DFT results

Ag3SnP7 in P21/m by DFT-r2SCAN → formation energy per atom -0.09 eV per atom
monoclinic ZrSi3O8 in No. 12 by DFT-r2SCAN (remark: doubtful: it includes the strain energy of another functional's geometry) → formation energy per atom -2.97 eV per atom